Computed values

With DFT-r2SCAN, we obtain for NbN (space group Fm-3m, no. 225) (stretched along [100] with all other stress components relaxed to a constant 2 GPa hydrostatic tension, stress and strain in excess of their hydrostatic values) (remark: in r2SCAN the structure is unstable, or nearly so, even before it's strained) a volume change (at 1% tensile strain) of 0.7 %, a volume change (at 2.5% tensile strain) of 1.6 %, a volume change (at 5% tensile strain) of 3.2 %, a volume change (at 7.5% tensile strain) of 4.7 %, a volume change (at 10% tensile strain) of 6.3 % and a volume change (at 12.5% tensile strain) of 7.8 %.